monoclinic germanium disulphide in Pc, Te on the S site (site 7 of 12), sublattice concentration 1/24 | GGA-PBEsol | lattice constant a 6.780 Å | lattice constant b 22.73 Å | lattice constant c 6.797 Å | mean distance from the doped site to its 2 nearest neighbours 2.582 Å | change in volume per atom 0.665 %
CoSn4 in Ccce, (110) surface, 10.9 Å film | r²SCAN (remark: doubtful) | work function 4.33 eV
monoclinic ZrPtSSe3 in Cm | r2SCAN+rVV10 (remark: doubtful: it includes the strain energy of another functional's geometry) | energy of formation -0.96 eV per atom
tetragonal TaSi2C3 in I-4m2 | PET-OMAD-S (machine-learned potential) | shear modulus (Hill average) 82.39 GPa | Young's modulus (Hill average) 218.2 GPa | elastic constant C11 382.1 GPa | elastic constant C12 78.38 GPa | elastic constant C13 151.3 GPa | elastic constant C33 335.8 GPa
tetragonal Nb3IrPt2 in P4/mmm | HSE | density of states within about 0.2 eV of the Fermi level 0.513 states/eV per atom
PtNiAl2, (110) film, about 8 Å thick, with Ga for the outermost Al | HSEsol | work function 4.90 eV
rhombohedral VMo6(10-11) in R-3m, 7.5 Å thick | HSE12s (remark: doubtful: it includes the strain energy of another functional's geometry) | surface energy 3.61 J/m²
tetragonal Sc3Pt2Au in P4/mmm | r²SCAN | lattice constant a 3.299 Å | lattice constant c 10.07 Å
hexagonal Ba4CaInAl5 in P-6m2, neutral In antisite on the Ca site, supercell of 44 atoms | HISS | density of states within about 0.4 eV of the Fermi level 0.421 states/eV per atom
trigonal HfWSi2C4 in P3m1, Al on the Si site (site 1 of 2), sublattice concentration 1/8 | r2SCAN+SOC | density of states within about 0.4 eV of the Fermi level 0.313 states/eV per atom
ScSbSe3, 2D sheet | r²SCAN | electron affinity 4.60 eV
orthorhombic V3Ir5 in Amm2 | HSE | energy of formation -0.58 eV per atom